Computed values

## ordered Sc0.6Al0.4N [C2/m, No. 12]
PET-OMAD-S (machine-learned potential) results
formation energy: -1.7 eV per atom

## ordered Mg0.75Zn0.125Cd0.125S [P-1, No. 2]
optB88-vdW results
remark: doubtful: it includes the strain energy of another functional's geometry
formation energy: -1.4 eV per atom

## ordered Sn0.5Ge0.5Se0.75Te0.25 [Pm, No. 6], ultrathin sheet, 1L nanosheet
optB88-vdW results
remark: doubtful: it includes the strain energy of another functional's geometry
formation energy: -0.3 eV per atom

## Al5Mn2 [P4/mbm, No. 127]
MS2 results
remark: doubtful: it includes the strain energy of another functional's geometry
formation energy: -0.2 eV per atom